Simulation summary

| crystal | symmetry | method | remark | mixing energy relative to Zn4Se3Te and Zn4S3Te in the Pmm2 structure [meV/atom] |
|---|---|---|---|---|
| Zn4Se2STe | Pm | r2SCAN | doubtful: it includes the strain energy of another functional's geometry | 2.875 |